Computed values

r²SCAN predicts that Pt4Ni3 (space group Cm) (remark: doubtful: it includes the strain energy of another functional's geometry) has an E_f of -0.08 eV per atom. DFT-LDA predicts that tetragonal O2Si (space group No. 82) (remark: doubtful: it includes the strain energy of another functional's geometry) has an E_f of -3.13 eV per atom. Experiment gives O2Si (alpha quartz, P3121) a formation enthalpy of -910.94 kJ/mol. SevenNet-0 (machine-learned potential) predicts that Sc2ZnSnO6 (space group R3) has an E_f of -2.54 eV per atom. DFT-LDA predicts that cubic GeSn (space group No. 216) has an E_f of 0.04 eV per atom. r2SCAN+rVV10 gives tetragonal Ru2Si2Y (space group No. 139) (remark: doubtful: it includes the strain energy of another functional's geometry) an E_f of -0.98 eV per atom. GGA-PBEsol predicts that triclinic Al6BGaP8 (space group No. 1) has an E_f of -0.45 eV per atom. PET-MAD-S 1.6 (machine-learned potential) gives In3Ga2Te3Se2 (space group C2/m) an E_f of -0.39 eV per atom. r2SCAN+D3(BJ) gives a sheet of Janus SnSSe (space group P3m1) (1 layer) an E_f of -0.42 eV per atom. GGA-PBE predicts that NbWO4 (space group Cmmm) has an E_f of -2.19 eV per atom. DFT-LDA gives monoclinic BiNa2O4Sb (space group No. 5) (remark: doubtful: it includes the strain energy of another functional's geometry) an E_f of -1.64 eV per atom. GGA-PBE predicts that trigonal Hg3MgS4 (space group No. 156) has an E_f of -0.44 eV per atom. GGA-PBEsol gives orthorhombic Ge2Na2Se5 (space group No. 63) an E_f of -0.57 eV per atom. GGA-PBE gives Al4As3P (space group P-43m) an E_f of -0.52 eV per atom. DFT-LDA predicts that monoclinic Mo4Se3Te5 (space group No. 8) (remark: doubtful: it includes the strain energy of another functional's geometry) has an E_f of -0.40 eV per atom. MS2 predicts that GaSBr (space group Pmmn) (remark: doubtful: it includes the strain energy of another functional's geometry) has an E_f of -0.73 eV per atom. SevenNet-l3i5 (machine-learned potential) predicts that SnGeSb4Se4Te4 (space group Cm) (remark: doubtful: it includes the strain energy of another functional's geometry) has an E_f of -0.18 eV per atom.